Computed values

We ran HSE06 on MgAu2SnS4 (P-42m) (remark: doubtful: it includes the strain energy of another functional's geometry) and found that its energy of formation is -0.4 eV/atom. When Mg2LuTaO6 (R3) is calculated with r²SCAN+rVV10 (remark: doubtful: it includes the strain energy of another functional's geometry), the energy of formation is -3.4 eV/atom. When Na2Li2SeTe (P4mm) is calculated with HSE06, the energy of formation is -1.2 eV/atom. We ran AM05 on MnNiSb₂ (P3̄m1, no. 164) (remark: not the ground state; doubtful: it includes the strain energy of another functional's geometry) and found that its energy of formation is -0.1 eV/atom. When LaO2 (C2/m) is calculated with GGA-PBEsol, the energy of formation is -3.0 eV/atom. We ran PET-OMat-S (machine-learned potential) on ZrAgGe (I4/mmm, no. 139) and found that its energy of formation is -0.5 eV/atom. When Ca₂LiZn₃Al₄ (P4̄m2, no. 115) is calculated with HSE06 (remark: doubtful: it includes the strain energy of another functional's geometry), the energy of formation is -0.2 eV/atom. We ran HSE06 on MgAg₂SnS₄ (P4̄2m, no. 111) (remark: doubtful: it includes the strain energy of another functional's geometry) and found that its energy of formation is -0.6 eV/atom.